{"compound": "Ta₂Hf₂Se₂TeS₅", "space_group": "Cm", "method": "SevenNet-l3i5 (machine-learned potential)", "remark": "doubtful: it includes the strain energy of another functional's geometry", "mixing energy relative to HfTaSeTe₃ and HfTaSeS₃ in the Pm structure [meV atom⁻¹]": 6.911}